DFT results

GGA-PBEsol run on Co in P63/mmc, constant hydrostatic P = −2 GPa, tension ∥ [2-1-10], other σij relaxed, σ and ε referenced to the state under P alone finished: transverse strain along [0001] at 1% tensile strain = -0.2 %, transverse strain along [0001] at 2.5% tensile strain = -0.4 %, transverse strain along [0001] at 5% tensile strain = -0.8 %, transverse strain along [0001] at 6.2% tensile strain = -1.1 %, transverse strain along [0001] at 7.5% tensile strain = -1.3 %, transverse strain along [0001] at 8.4% tensile strain = -1.5 %